Calculated properties

When a Si atom (bonded to 4 O, and to Mo of the surface) of intact adsorbed Si(OEt)4 on clean (110) surface of molybdenum (at a coverage of 0.89/nm²) is calculated with r2SCAN on r2SCAN+rVV10 geometries (remark: partly dissociated, with a bond stretched by over 18%), the Bader effective charge of silicon in the ground state is 2.22 e, the Q_Bader of Si (final state, incl. core-hole charge) is 2.03 e and the core-hole-induced increase in the adsorbate's Bader electron count (overestimates CT) is 0.88.
We ran HSE06 on r2SCAN geometries on an O atom (bonded to 1 In, 1 Ga and 2 Zn at 1.91 to 2.19 Å) in amorphous InGaZnO4 generated with a cooling rate of 270 K/ps (no defects, quench #2) (remark: such values missed their lab check; a learned potential made the glass) and found that its ¹⁷O C_Q is -2.51 MHz.
When a free-standing (001) film of 6 cation layers cut from polar orthorhombic (Pca21) Hf0.5Zr0.5O2 (polar axis c, Hf and Zr in alternate planes, with 1 × (O replaced by N on the positive face and O replaced by F on the negative face) per 26 Å² cell) is calculated with HSE06 on r2SCAN+rVV10 geometries (remark: not checked against measurements; rough, as the bare film leaves this phase), the energy change from the bare film (per pair of charges put on the faces, taking up HF and NH3 and giving off H2O, negative if favorable) is 2.327 eV.
We ran r2SCAN+rVV10 on polar o-ZrO2 with 6.25% of the cations replaced by Y and 1.56% of the O sites left vacant as compensation ((111) epitaxial film, biaxial strain of -3%, alloy modelled by one Zr30Y2O63 SQS, spatially uniform switching via a tetragonal structure) and found that its cell volume per cation at the saddle point is 33.41 Å^3 and its calculated E_gap (at the transition state) is 4.03 eV.
When an O atom (bonded to 2 In, 1 Ga and 1 Zn; 2.19 Å from the defect) at interstitial H (charge +1; as a hydroxyl; nearest metals Zn at 2.3 Å, In at 2.4 Å, In at 2.5 Å, Zn at 2.6 Å and In at 3.0 Å) in non-crystalline In–Ga–Zn oxide with [In]:[Ga]:[Zn] = 5:1:6 is calculated with LAK on r2SCAN geometries (remark: such values missed their lab check; a learned potential made the glass), the ¹⁷O C_Q is -2.50 MHz.
We ran rev-vdW-DF2 with spin-orbit coupling on ML PtS2 atop polar ML CuInP2S6 (√3×√3 PtS2 on the Cu-free side of the 1×1 polar layer, rotated 30°, polar layer strained to match and polarized away from the interface) (remark: not checked against measurements) and found that its valence band maximum relative to the vacuum above (at 0.67 of the way from Γ to M in the supercell's folded zone) is -6.337 eV, its fraction of the VBM state localized on layer 1 from the bottom is 13 %, its fraction of the VBM state localized on layer 2 from the bottom is 87 %, its CBM energy vs. upper vacuum level (supercell Γ point) is -5.084 eV, its layer 1 character of the conduction-band minimum (bottom layer = 1) is 97 % and its layer 2 character of the conduction-band minimum (bottom layer = 1) is 3 %.
We ran r2SCAN on r2SCAN+rVV10 geometries on a Cl atom (bonded to 3 La of the surface) of the adsorbed product of the step HfCl4 → HfCl3* + Cl* on bare hexagonal La2O3(0001) (coverage 0.83 per nm²) (remark: the product may have lower forms) and found that its Bader effective charge of chlorine in the ground state is -0.75 e.
When a Si(C) center in C (Fd-3m) (zero net charge) is calculated with r2SCAN + T-matrix and Boltzmann transport (remark: this method missed its lab check), the κ_L at 300 K with 1 × 10¹⁷ defects/cm³ is 2330 W m⁻¹ K⁻¹, the lattice thermal conductivity κ_L (300 K, 1e18 defects/cm³) is 2240 W m⁻¹ K⁻¹, the k_L (300 K, defect conc. 1e19 cm⁻³) is 1760 W m⁻¹ K⁻¹, the phonon thermal conductivity at 300 K and a defect density of 1 × 10²⁰ cm⁻³ is 925 W m⁻¹ K⁻¹ and the κ_lat(300 K) at a defect concentration of 1×10²¹ cm⁻³ is 390 W m⁻¹ K⁻¹.
When the reaction AlCl2* + F* + HCl(g) → AlCl3* + HF(g) at a top Al atom (originally bonded to 5 F) on (11-20) face of alpha-AlF3 (A = 1.39 nm² per surface cell) is calculated with HSE06-D3(BJ)//r2SCAN+rVV10 (remark: not checked against measurements; a state may be metastable), the ΔE of ligand uptake is 0.86 eV.
When F trapped at a vacancy of Os in OsAl (Pm-3m) (F next to 2 Al, including the vacancy's formation, F taken from F2 gas, removed Os referred to the pure element) is calculated with r2SCAN+rVV10 on rescaled r2SCAN geometries (remark: not checked against measurements), the dissolution energy neglecting zero-point vibrations is -0.54 eV and the impurity solution energy after r2SCAN zero-point correction is -0.54 eV.
When the reaction Hf(NMe2)4 → Hf(NMe2)3* + NMe2* (Hf(NMe2)4 = tetrakis(dimethylamido)hafnium) on amorphous HfO2 with 6.7 OH/nm² (slab cell with a surface area of 1.19 nm²) is calculated with r2SCAN+rVV10 (remark: not checked against measurements; one patch of a glass that a learned potential made), the ΔE_r for forming the adsorbed products from the non-interacting reactants is -1.32 eV.
We ran ωB97M-V//ωB97X-D3(BJ) on the POI⁺ + I + 2e⁻ channel in electron ionization of gaseous POI2 (remark: not checked against measurements) and found that its thermochemical threshold E_th(0 K) is 10.01 eV.
We ran HSE06 (relaxed in HSE06) on N on O's site in amorphous In-Ga-Zn oxide (In:Ga:Zn = 2:3:1) (at an O site originally bonded to Ga at 1.87 Å, In at 2.12 Å, In at 2.14 Å) (remark: a learned potential made the glass; not checked against measurements, and a related check on crystals missed; the RPA puts such levels lower in energy; one site in one model) and found that its (1+/1-) thermodynamic transition level below the conduction band edge is 0.73 eV.
We ran harmonic transition-state theory on r2SCAN+rVV10//rev-vdW-DF2 on the reaction Al(acac)(CH3)2* → Al(acac)(CH3)* + CH3* on Rh(211) (acac: acetylacetonate) (remark: the same calculation in rev-vdW-DF2 missed its lab check on barriers; an earlier saddle may be higher; the slab's lower magnetic state isn't used) and found that its log10 of the forward rate constant in s⁻¹ at 200 °C is 12.7, its log10 of the forward rate constant in s⁻¹ at 300 °C is 12.7, its log10 of the forward rate constant in s⁻¹ at 400 °C is 12.6, its log10 of the reverse reaction rate per site in s⁻¹ at unit coverages and 300 °C is 1.6 and its log₁₀ of the surface reaction probability per collision from the gas phase at 300 °C is 0.0.
When monoclinic (P21/c) HfO2 with Zr on 50% of the cation sites (stress-free, one quasi-random Hf16Zr16O64 cell) is calculated with HSE06 on r2SCAN+rVV10 geometries (remark: not checked against measurements), the total energy relative to the ferroelectric orthorhombic phase (Pca21) is -65.6 meV per formula unit.
We ran DD-RSH-CAM on a Ga(Ge) center in argutite (GeO2) (remark: a lower state may be missing; a further charge may be stable; this method missed its lab check) and found that its most positive thermodynamically stable charge state is 1 e and its lowest value of q among the stable charge states is -1 e.